Crystal & System & Functional & Remark & Total binding energy of the two coadsorbed reactants relative to the free molecules and surface (negative if bound) [eV] \\
\hline
SiO$_2$(101) surface in the α-cristobalite phase with a silanol number of 4.9 OH/nm² (single silanols) & etch step (*O)3Si(NH2) + HF(g) + H2O(g) → (*O)3SiF + H2O(g) + NH3(g) (HF replacing NH2, with H2O as the proton's relay), computational cell spanning 1.63 nm² in the surface plane & RPBE//r2SCAN+rVV10 & not checked against measurements; a proton is already shared or passed in the adsorbed state; other bonds change too & -0.99 \\